DFT results

## substitutional P on Si site 2 (2 Ti and 4 Si neighbors) in the film of the amorphous Ti₀.₅₀Si₀.₅₀/Si contact (sample 8)
r2SCAN (our DFT code, on VASP's structure) results
impurity segregation energy from the bulk: -0.26 eV
Φ_Bn shift: -0.08 eV